{"compound": "ordered Si₀.₅Ge₀.₅", "space_group": "R3m", "system": "(0001) biaxial strain, ε = +0.8%", "method": "Tersoff (force field)", "V/N [Å^3/atom]": 22}